DFT results

At the PBEsol on HSE06 bands with spin–orbit coupling level, ZrAuIn (F-43m) (-2.25% biaxial strain in the (111) plane) shows an electron mobility (directional average, 300 K) of 519.5 cm²/Vs, a directionally averaged electron mobility in the plane of the applied strain at T = 300 K of 491.6 cm²/Vs, a 300 K electron mobility, perpendicular to the plane of strain of 575.4 cm²/Vs, a 300 K hole mobility μp, avg. over crystal directions of 202.6 cm²/Vs and a mean μp within the strained plane at T = 300 K of 268.6 cm²/Vs.
At the HISS level, MoSiGe (P3212) (-0.75% biaxial strain in the (0001) plane) shows a calculated bandgap energy of 0.65 eV.
At the HISS+SOC level, InGa2Al3Sb6 (P3m1) shows a cell volume per atom of 29.6 Å³ per atom.
According to PBEsol+DMFT, Cr8N (Fm-3m) has a largest long-lived d-shell local moment in the paramagnetic state of 0.855 Bohr magnetons, a largest instantaneous d-shell magnetic moment of 2.291 Bohr magnetons and a ratio of the quasiparticle effective mass to the band mass of 1.642.
According to HSE, ordered Hg0.75Zn0.25Se0.5Te0.5 (Amm2) has a cell volume per atom of 30.6 Å³ per atom.
At the GGA-PBEsol level, ordered ZrPtGe0.5Sn0.5 (R3m) shows a B0 of 152 GPa.
According to r2SCAN+D3(BJ), Cd4SbAs3Br4 (Cm) (remark: doubtful: it relaxed to a cell whose proportions differ from the given one's by over 8%) has a calculated bandgap energy of 0.49 eV.
According to HSE, ordered In0.6Al0.4As0.2Sb0.8 (R3m) has a calculated bandgap energy of 0.31 eV.